Computed values

Calculations on In substituting for Cd (site 3 of 3) in Cd3Zn3SSe5 (P3m1) (1 in 9) with MACE-MPA-0 (machine-learned potential) yield a substitution energy of 0.4 eV.